HSE06 with spin-orbit coupling predicts that GaAl3Sb2As2 (No. 5) has a difference between the direct and fundamental band gaps (HSE06+SOC) of 0.06 eV and a SOC-induced band gap narrowing (HSE06) of 0.15 eV. HSE06 with spin-orbit coupling gives KBiTe2 (No. 15) a difference between the direct and fundamental band gaps (HSE06+SOC) of 0.16 eV and a SOC-induced band gap narrowing (HSE06) of 0.36 eV. HSE06 with spin-orbit coupling gives Hg2ZnS3 (No. 36) a difference between the direct and fundamental band gaps (HSE06+SOC) of 0.00 eV and a SOC-induced band gap narrowing (HSE06) of 0.01 eV. HSE06 with spin-orbit coupling gives stannite Cu2CdSiTe4 (I-42m) a difference between the direct and fundamental band gaps (HSE06+SOC) of 0.03 eV and a SOC-induced band gap narrowing (HSE06) of 0.22 eV. HSE06 with spin-orbit coupling predicts that Ag2Ga2TeSe3 (No. 5) has a difference between the direct and fundamental band gaps (HSE06+SOC) of 0.00 eV and a SOC-induced band gap narrowing (HSE06) of 0.10 eV. HSE06 with spin-orbit coupling gives ordered Mg0.5Hg0.5Te (No. 115) a difference between the direct and fundamental band gaps (HSE06+SOC) of 0.00 eV and a SOC-induced band gap narrowing (HSE06) of 0.28 eV. HSE06 with spin-orbit coupling gives SrPbSeIF (P4/nmm) a difference between the direct and fundamental band gaps (HSE06+SOC) of 0.00 eV and a SOC-induced band gap narrowing (HSE06) of 0.48 eV. HSE06 with spin-orbit coupling predicts that Ba5Ge2N6 (No. 15) has a difference between the direct and fundamental band gaps (HSE06+SOC) of 0.01 eV and a SOC-induced band gap narrowing (HSE06) of 0.01 eV. HSE06 with spin-orbit coupling gives BaNb8O14 (Pbam) a difference between the direct and fundamental band gaps (HSE06+SOC) of 0.00 eV and a SOC-induced band gap narrowing (HSE06) of 0.00 eV. HSE06 with spin-orbit coupling gives B14As3P11 (C2) a difference between the direct and fundamental band gaps (HSE06+SOC) of 0.16 eV and a SOC-induced band gap narrowing (HSE06) of 0.03 eV. HSE06 with spin-orbit coupling gives BaPdS (No. 63) a difference between the direct and fundamental band gaps (HSE06+SOC) of 0.00 eV and a SOC-induced band gap narrowing (HSE06) of 0.01 eV. HSE06 with spin-orbit coupling predicts that CaPb2S3 (No. 71) has a difference between the direct and fundamental band gaps (HSE06+SOC) of 0.00 eV and a SOC-induced band gap narrowing (HSE06) of 0.46 eV. HSE06 with spin-orbit coupling predicts that Li7BiS2 (I41md) has a difference between the direct and fundamental band gaps (HSE06+SOC) of 0.00 eV and a SOC-induced band gap narrowing (HSE06) of 0.32 eV. HSE06 with spin-orbit coupling gives kesterite Cu2CdGeS4 a difference between the direct and fundamental band gaps (HSE06+SOC) of 0.00 eV and a SOC-induced band gap narrowing (HSE06) of 0.01 eV. HSE06 with spin-orbit coupling gives PdS2 (No. 2) a difference between the direct and fundamental band gaps (HSE06+SOC) of 0.43 eV and a SOC-induced band gap narrowing (HSE06) of 0.00 eV. HSE06 with spin-orbit coupling predicts that 2H-AuAlO2 (No. 194) has a difference between the direct and fundamental band gaps (HSE06+SOC) of 0.58 eV and a SOC-induced band gap narrowing (HSE06) of 0.07 eV. HSE06 with spin-orbit coupling gives Ag2CuSbS4 (No. 121) a difference between the direct and fundamental band gaps (HSE06+SOC) of 0.00 eV and a SOC-induced band gap narrowing (HSE06) of 0.01 eV. HSE06 with spin-orbit coupling predicts that PbO2 (No. 164) has a difference between the direct and fundamental band gaps (HSE06+SOC) of 0.22 eV and a SOC-induced band gap narrowing (HSE06) of -0.01 eV. HSE06 with spin-orbit coupling predicts that Na2AgAs (No. 63) has a difference between the direct and fundamental band gaps (HSE06+SOC) of 0.01 eV and a SOC-induced band gap narrowing (HSE06) of 0.02 eV. HSE06 with spin-orbit coupling predicts that SrBi2Se4 (No. 62) has a difference between the direct and fundamental band gaps (HSE06+SOC) of 0.03 eV and a SOC-induced band gap narrowing (HSE06) of 0.66 eV. HSE06 with spin-orbit coupling gives Si27As4 (No. 217) a difference between the direct and fundamental band gaps (HSE06+SOC) of 0.08 eV and a SOC-induced band gap narrowing (HSE06) of 0.04 eV. HSE06 with spin-orbit coupling gives CuBe2GaTe4 (No. 31) a difference between the direct and fundamental band gaps (HSE06+SOC) of 0.51 eV and a SOC-induced band gap narrowing (HSE06) of 0.24 eV. HSE06 with spin-orbit coupling gives Cu2MgSiTe4 (No. 82) a difference between the direct and fundamental band gaps (HSE06+SOC) of 0.17 eV and a SOC-induced band gap narrowing (HSE06) of 0.22 eV. HSE06 with spin-orbit coupling gives PbBi2S4 (No. 166) a difference between the direct and fundamental band gaps (HSE06+SOC) of 0.04 eV and a SOC-induced band gap narrowing (HSE06) of 0.64 eV.